When adsorbed H atom on the Si-terminated (011) surface of PtSi (cell axes b < a < c) carrying 10.1 preadsorbed Si per nm² (surface cell area 1.58 nm²) is calculated with rev-vdW-DF2 (remark: this method missed its lab check on clean surfaces), the formation energy relative to H2(g) is -0.47 eV and the adsorption energy difference from the bare surface (positive if weaker) is 0.18 eV.
We ran optB88-vdW//rev-vdW-DF2 on CH2C(C)C(C)CH2 on the Al/Ru-terminated (110) surface of RuAl (remark: the same calculation in rev-vdW-DF2 missed its lab check) and found that its formation energy w.r.t. CH4(g) + H2(g) is 6.60 eV.
We ran r2SCAN+rVV10//rev-vdW-DF2 on adsorbed SiH3SiH2 on Si-terminated TaSi2(10-12) carrying 7.9 pre-adsorbed Br per nm² (surface cell area 1.53 nm²) (remark: the same calculation in rev-vdW-DF2 missed its lab check on clean surfaces; the surface itself rearranges; an adsorbed state may be short-lived; the layer has a lower arrangement that the search missed; may include a further rebuilding of the surface) and found that its formation energy w.r.t. SiH4(g) + H2(g) is 0.66 eV.
When N on O's site near the interface of amorphous Al2O3 on amorphous InGa3Zn2O8 (6.3 Å into the amorphous InGa3Zn2O8 from interface 1, at a site bonded to 1 Ga + 2 In + 1 Zn, Fermi level at the VBM of amorphous InGa3Zn2O8, against N2 molecules and O2 molecules) is calculated with r2SCAN (remark: one site in one model; not checked against measurements), the formation energy of the defect with charge q = 0 is 4.70 eV and the formation energy of the defect with charge q = -1 is 6.01 eV.
When Cp adsorbed on Ir(111) precovered with 3.9 N per nm² (surface cell area 1.03 nm²) is calculated with RPBE//rev-vdW-DF2 (remark: the same calculation in rev-vdW-DF2 missed its lab check on clean surfaces), the formation energy w.r.t. CH4(g) + H2(g) is 6.16 eV and the adsorption energy difference from the bare surface (positive if weaker) is 0.54 eV.
When CH2CHCHC(ads) on HfSi(210) (Si-term., b < c < a) is calculated with RPBE//rev-vdW-DF2 (remark: the same calculation in rev-vdW-DF2 missed its lab check), the formation energy w.r.t. CH4(g) + H2(g) is 5.22 eV.
When CH3O adsorbed on Rh(111) precovered with 1.3 hfac per nm² (1.57 nm² cell, hfac: hexafluoroacetylacetonate) is calculated with r2SCAN+rVV10//rev-vdW-DF2 (remark: the same calculation in rev-vdW-DF2 missed its lab check on clean surfaces; the slab's lower magnetic state isn't used), the formation energy relative to CH4(g), H2O(g) and H2(g) is 0.64 eV.
When an O vacancy near the interface of HfO2/SiO2 on Si(001) (model 2) (2.8 Å into the amorphous SiO2 from interface 3, the second interface of SiO2 with HfO2, at a site bonded to 2 Si, Fermi level at the VBM of Si, against O2 molecules) is calculated with HISS (remark: one site in one model; not converged with the cell's size; not checked against measurements), the formation energy of the defect with charge q = +2 is 7.00 eV.
When Ru(PF3)4 on the (0001) surface of ruthenium precovered with 2.5 iodine atoms per nm² (surface cell area 1.59 nm²) is calculated with RPBE//rev-vdW-DF2 (remark: the same calculation in rev-vdW-DF2 missed its lab check on clean surfaces; an adsorbed state may be short-lived; the layer has a lower arrangement that the search missed; the search may have missed a lower arrangement of the layer), the formation energy referenced to solid Ru and gas-phase HF, PH3 and H2 is -5.03 eV.
We ran r2SCAN on interstitial H in amorphous Ga-Sn oxide (Ga:Sn = 1:1) (mean over sites, Fermi level at the conduction band minimum, against ½H2) (remark: a learned potential made the glass; not checked against measurements; some of its traps are shallow in r2SCAN, and may ionise in a larger cell) and found that its formation energy at charge -1 is 0.29 eV.
We ran r2SCAN on Al on In's site near the interface of amorphous Al2O3 on amorphous In3GaZn2O8 (3.1 Å into the amorphous In3GaZn2O8 from interface 1, at a site bonded to 4 O, Fermi level at the VBM of amorphous In3GaZn2O8, against fcc Al and tetragonal In) (remark: one site in one model; includes a wider rearrangement of the stack; not checked against measurements) and found that its formation energy of the defect with charge q = 0 is -3.23 eV.
We ran HSE06+D3(BJ) on an O vacancy near the interface of amorphous Al2O3 on SnO(001) (3.8 Å into the amorphous Al2O3 from interface 2, at a site bonded to 3 Al, Fermi level at the VBM of SnO, against O2 molecules) (remark: one site in one model; not checked against measurements) and found that its formation energy of the defect with charge q = +1 is 7.09 eV and its formation energy of the defect with charge q = 0 is 6.77 eV.
We ran rev-vdW-DF2 on atomic O on Mo3Si(110), Si termination, precovered by 17.7 O per nm² (surface cell area 1.35 nm²) (remark: this method missed its lab check on clean surfaces; the surface itself rearranges; the layer rearranges into a lower form than its reference; the layer has a lower arrangement that the search missed; may include a further rebuilding of the surface) and found that its formation energy w.r.t. H2O(g) + H2(g) is -0.77 eV and its adsorption energy difference from the bare surface (positive if weaker) is -0.11 eV.
When O interstitial in amorphous In-Ga-O (In:Ga = 1:5) (at a site where it rests at charge 0 as a peroxide ion, with O bonded to Ga at 1.86 Å, Ga at 2.35 Å, and O bonded to Ga at 2.04 Å, Ga at 2.19 Å, In at 2.32 Å, Fermi level at the conduction band minimum, against ½O2) is calculated with r2SCAN (remark: a learned potential made the glass; not checked against measurements, and a related check on crystals missed; one site in one model; includes a lasting rearrangement of the glass), the formation energy at charge 0 is 0.61 eV and the formation energy at charge -2 is -1.71 eV.
We ran rev-vdW-DF2 on adsorbed atomic H on Si-terminated, (112)-oriented tetragonal WSi2 predosed with O to a coverage of 14.5 × 10¹⁴ atoms/cm² (surface cell area 1.24 nm²) (remark: this method missed its lab check on clean surfaces; the surface itself rearranges; the layer rearranges into a lower form than its reference; may include a further rebuilding of the surface) and found that its formation energy relative to H2(g) is -0.46 eV and its adsorption energy difference from the bare surface (positive if weaker) is 0.12 eV.
We ran r2SCAN+rVV10//rev-vdW-DF2 on Ta((CH3)3CN)(N(CH3)2) adsorbed on Al-terminated Al3Ta(110) precovered with 17.2 Al per nm² (surface cell area 1.4 nm²) (remark: the same calculation in rev-vdW-DF2 missed its lab check on clean surfaces; the surface itself rearranges) and found that its formation energy referenced to solid Ta and gas-phase CH4, NH3 and H2 is 4.10 eV and its adsorption energy difference from the bare surface (positive if weaker) is 0.61 eV.